Calculated properties

Within r2SCAN+D3(BJ), a sheet of In3GaTe4 (on the lattice of In3GaSe4) (remark: doubtful) is found to have an EA of 3.80 eV.
TaNbCN (R3m) was studied in PBEsol, where its a equals 3.125 angstrom, its unit cell dimension c equals 15.37 angstrom, its mass per unit volume equals 11.49 g/cm^3, its average distance from each atom to its closest neighbor equals 2.179 angstrom, its minimum distance from Nb to its nearest neighbors equals 2.167 angstrom and its maximum first-shell Nb–neighbour separation r_max equals 2.293 angstrom.
Within LAK, yttrium scandate (P6_3/mmc) (+3% (0001) biaxial strain) is found to have a V/N of 14.3 Å³/atom.
Within r²SCAN, ScIn2GaO6 (R3) is found to have a calculated electronic band gap of 3.01 eV.